{"compound": "gaseous Ir(acac)3", "system": "name: tris(acetylacetonato)iridium", "method": "ωB97M-V//ωB97X-D3(BJ)", "cation relaxation energy (E_relaxed − E_neutral geometry) [eV]": -0.36}